Calculated properties

## low-cristobalite SiO2(101) covered with NH2 at an areal density of 4.9 nm⁻², C atom (in C3H9Si; bonded to 3 H and Si; one of 3 alike) of the adsorbed product of the step N-H* + SiMe3(NMe2) → N-SiMe3* + HNMe2, areal coverage of 0.61 per square nanometer
PBEsol ΔSCF on r2SCAN+rVV10 geometries results
remark: its lab check passed, but had no case like this; one of several forms of this termination; the surface is metastable, as it has a lower form; the product may have lower forms
carbon 1s ionisation energy referred to the adsorbate-free surface's vacuum level after calibration against a single measured line: 288.61 eV